First-principles data

Q: What does r2SCAN+rVV10 give for Sn2Th (Cmcm)?
A: The ratio of the two largest principal plasma energies (smaller/larger) is 0.99, the solar absorptance of a flat surface is 41 %, the daylight transmittance at a film thickness of 10 nm is 23 %, the −ε′/ε″ (633 nm) is 0.02, the R(633 nm) is 56 % and the variation of reflectance R with polarisation at 633 nm is 3 points.

Q: What does r2SCAN+rVV10 give for BiNbTi2 (P4/mmm)?
A: The ratio of the two largest principal plasma energies (smaller/larger) is 0.76, the solar absorptance of a flat surface is 43 %, the daylight transmittance at a film thickness of 10 nm is 18 %, the −ε′/ε″ (633 nm) is 0.00, the R(633 nm) is 53 % and the variation of reflectance R with polarisation at 633 nm is 6 points.

Task: estimate the DFT-r2SCAN result for Sn2Pd2Mg (Pmmn).
Answer: ratio of the two largest principal plasma energies (smaller/larger) 0.97, solar absorptance of a flat surface 35 %, daylight transmittance at a film thickness of 10 nm 28 %, −ε′/ε″ (633 nm) 0.46, R(633 nm) 65 % and variation of reflectance R with polarisation at 633 nm 10 points

Q: What does r2SCAN+rVV10 give for MoNb8 (Fmmm)?
A: The ratio of the two largest principal plasma energies (smaller/larger) is 0.96, the solar absorptance of a flat surface is 31 %, the daylight transmittance at a film thickness of 10 nm is 19 %, the −ε′/ε″ (633 nm) is 0.13, the R(633 nm) is 58 % and the variation of reflectance R with polarisation at 633 nm is 0 points.

Task: estimate the r2SCAN+rVV10 result for BiHg8 (P-1).
Answer: ratio of the two largest principal plasma energies (smaller/larger) 0.97, solar absorptance of a flat surface 26 %, daylight transmittance at a film thickness of 10 nm 23 %, −ε′/ε″ (532 nm) 0.72, R(532 nm) 66 % and variation of reflectance R with polarisation at 532 nm 7 points

Q: What does DFT-r2SCAN give for Co2TiGe (Fm-3m)?
A: The ratio of the two largest principal plasma energies (smaller/larger) is 1, the solar absorptance of a flat surface is 52 %, the daylight transmittance at a film thickness of 10 nm is 17 %, the −ε′/ε″ (633 nm) is 0.00, the R(633 nm) is 47 % and the variation of reflectance R with polarisation at 633 nm is 0 points.

Q: What does DFT-r2SCAN give for In3Te4 (R-3m)?
A: The ratio of the two largest principal plasma energies (smaller/larger) is 1, the solar absorptance of a flat surface is 54 %, the daylight transmittance at a film thickness of 10 nm is 26 %, the −ε′/ε″ (633 nm) is 0.00, the R(633 nm) is 45 % and the variation of reflectance R with polarisation at 633 nm is 1 points.

Task: estimate the DFT-r2SCAN result for Zn2Sr3As4 (C2/m) (remark: only rough, in a semimetal).
Answer: ratio of the two largest principal plasma energies (smaller/larger) 0.91

Task: estimate the r2SCAN+rVV10 result for GaPt2Sb (P-6m2).
Answer: ratio of the two largest principal plasma energies (smaller/larger) 1, solar absorptance of a flat surface 36 %, daylight transmittance at a film thickness of 10 nm 33 %, −ε′/ε″ (633 nm) 0.59, R(633 nm) 56 % and variation of reflectance R with polarisation at 633 nm 46 points

Q: What does DFT-r2SCAN give for Cr4CaC4 (I4/m)?
A: The ratio of the two largest principal plasma energies (smaller/larger) is 0.84, the solar absorptance of a flat surface is 50 %, the daylight transmittance at a film thickness of 200 nm is 0.00 %, the −ε′/ε″ (555 nm) is 0.00, the R(555 nm) is 47 % and the variation of reflectance R with polarisation at 555 nm is 4 points.

Task: estimate the DFT-r2SCAN result for Chevrel-phase Mo3Te4.
Answer: ratio of the two largest principal plasma energies (smaller/larger) 1, solar absorptance of a flat surface 60 %, daylight transmittance at a film thickness of 200 nm 0.00 %, −ε′/ε″ (555 nm) 0.00, R(555 nm) 38 % and variation of reflectance R with polarisation at 555 nm 4 points

Task: estimate the DFT-r2SCAN result for Zn3MnHf4 (P4/mmm).
Answer: ratio of the two largest principal plasma energies (smaller/larger) 1, solar absorptance of a flat surface 47 %, daylight transmittance at a film thickness of 200 nm 0.00 %, −ε′/ε″ (555 nm) 0.00, R(555 nm) 53 % and variation of reflectance R with polarisation at 555 nm 1 points